DFT results

When MgHgTeSe in R3m is calculated with AMSET without the carriers' screening of phonons (r2SCAN's bands fitted to HSE06's, with spin-orbit coupling), the ratio of POP to total scattering rate for holes in the pristine crystal at T = 600 K is 94 %, the p-type power factor anisotropy at 600 K (AMSET, best-axis peak over worst-axis value at the same doping) is 62.6, the maximum p-type power factor along the best axis at 600 K from AMSET is 8.5 μW/(cm K²), the AMSET-predicted p-type electrical conductivity at a carrier density of 10¹⁹ cm⁻³ and T = 600 K is 47 S/cm and the AMSET-calculated mobility at 600 K for a hole concentration of 10¹⁹ cm⁻³ is 30 cm²/(V s). We ran r2SCAN, at 300 K with vibrations on Mg4GeSi in R-3m and found that its mean atomic volume at T = 300 K (r²SCAN, lattice vibrations included) is 21.69 A^3/atom. In experiments on MgSnO3 (phase not stated), the optical gap is 3.38 eV (film, direct allowed, spray-deposited from 1:1 Mg:Sn solution, annealed at 500 C, Tauc plot). We ran DD-r2SCANH with spin-orbit coupling on MgSnO3 in R3c and found that its calculated electronic band gap is 5.45 eV. We ran r2SCAN on BaCdGa3 in I-4m2 and found that its modulus of rigidity is 31 GPa and its E is 77 GPa. When In3VO6 in Ia-3 (gap: own, wavelength: 589, thickness: 50) is calculated with r2SCAN+U with independent particles and r2SCAN+U's gap, the polarization anisotropy of the absorption onset is 0.00 eV, the optical absorption coefficient α at 589 nm is 0.36 per μm, the theoretical maximum solar cell efficiency for a film 50 nm thick is 1.56 % and the ion-clamped dielectric constant within the independent-particle approximation (IPA) is 4.55. We ran r2SCAN on a (10-11) slab of Sr2Cu15Zn2 in R-3m, #166 and found that its surface energy per unit area is 1.11 J/m^2. When KBaBO3 in C2/m, #12 is calculated with r2SCAN, the ΔEf is -2.69 eV per atom. When HfGe2O6 in C2/c, #15 (spin polarization neglected) is calculated with r2SCAN, the calculated electronic band gap is 4.75 eV.